Calculated properties

4H-SiC, Si-on-C antisite defect paired with vanadium at the Si position, 4H polytype, charge -1, spin 1, on the quasi-cubic site of C and the quasi-cubic site of Si, about C3v symmetry, nucleus: V with 4 C at 2.00 to 2.42 Å and 4 Si at 2.28 to 2.65 Å, part of the defect and with the most spin by PBEsol on HSE06 geometries => net spin on the atom (in its Voronoi cell) 1.438 electrons
corundum (Al2O3), Ca-La pair (Ca_{Al}–La_{Al}), charge 0, spin 1/2, about C1 symmetry, nucleus: Al with 6 O at 1.86 to 1.99 Å, 1.86 Å from the atom with the most spin by PBEsol on HSE06 geometries => net spin on the atom (in its Voronoi cell) -0.003 electrons
2H-AlN, Ca-Y pair (Ca_{Al}–Y_{Al}), charge +1, spin 1, about Cs symmetry, nucleus: Y with 5 N at 2.13 to 2.96 Å, part of the defect, 4.67 Å from the atom with the most spin by DD-PBE0 on HSE06 geometries => net spin on the atom (in its Voronoi cell) 0.000 electrons
monoclinic HfO2, Si-W pair (Si_{Hf}–W_{Hf}), charge -1, spin 1/2, about C1 symmetry, nucleus: Hf with 7 O at 2.05 to 2.26 Å, 3.37 Å from the atom with the most spin by DD-PBE0 on HSE06 geometries (remark: may be spin-contaminated) => net spin on the atom (in its Voronoi cell) 0.005 electrons
diamond-cubic Ge (Fd-3m), In on Ge's site next to a vacancy of Ge, at the measured lattice, charge -2, spin 1/2, about C2h symmetry, nucleus: In with 6 Ge at 2.83 to 2.86 Å, part of the defect, 2.85 Å from the atom with the most spin by r2SCAN on HSE06 geometries (remark: probably depends on the cell's size; sensitive to the k-mesh) => net spin on the atom (in its Voronoi cell) -0.002 electrons
A-type La2O3, N-Y pair (N_{O}–Y_{La}), charge 0, spin 1/2, on the O site with 6 La at a mean 2.73 Å, about Cs symmetry, nucleus: La with 6 O at 2.35 to 2.73 Å and 1 N at 2.87 Å, 2.87 Å from the atom with the most spin by PBEsol on HSE06 geometries => net spin on the atom (in its Voronoi cell) -0.001 electrons
c-Si, Pt-Sb pair (Pt_{Si}–Sb_{Si}), charge 0, spin 1/2, about Cs symmetry, nucleus: Si with 4 Si at 2.35 to 2.36 Å, 5.91 Å from the atom with the most spin, mean of 2 alike by r2SCAN on HSE06 geometries => net spin on the atom (in its Voronoi cell) 0.030 electrons
rutile SnO2 (P4_2/mnm, no. 136), Ta-Zn pair (Ta_{Sn}–Zn_{Sn}), charge +1, spin 1, about C1 symmetry, nucleus: Ta with 6 O at 1.86 to 2.09 Å, part of the defect, 4.9 Å from the atom with the most spin by PBEsol on HSE06 geometries (remark: not a gapped ground state in this method) => net spin on the atom (in its Voronoi cell) -0.003 electrons
monoclinic ZrO2 (P21/c), Sc on Zr's site next to Sc on Zr's site, charge -1, spin 1/2, about C1 symmetry, nucleus: Sc with 7 O at 2.06 to 2.27 Å, part of the defect, 2.15 Å from the atom with the most spin by hybrid DFT (HSE06) (remark: this charge is never the stable one) => net spin on the atom (in its Voronoi cell) -0.010 electrons, net s spin on the atom (in its PAW sphere) -0.001 electrons, net p spin on the atom (in its PAW sphere) -0.002 electrons, net d spin on the atom (in its PAW sphere) -0.011 electrons
ordered Hf0.5Zr0.5O2 (Pc, no. 7), W at the Hf position (W_{Hf}), polar orthorhombic phase, Hf and Zr in alternate (001) planes, charge -2, spin 1, about C1 symmetry, nucleus: Hf with 7 O at 2.06 to 2.24 Å, 3.29 Å from the atom with the most spin by r2SCAN on HSE06 geometries (remark: this charge is never the stable one) => net spin on the atom (in its Voronoi cell) 0.025 electrons